First-principles data

Q: What does r²SCAN give for tetragonal Tl3Zr5 (space group I4/mcm, No. 140) (treated as non-magnetic)?
A: The formation energy is -0.17 eV/atom.

Task: estimate the r²SCAN+U result for rhombohedral MoMgF6 (space group R-3, No. 148).
Answer: formation energy -3.17 eV/atom